Computed values

At the DD-RSH-CAM level, CsIrSe2 (R-3m, no. 166) shows a calculated minimum direct band gap of 2.260 eV.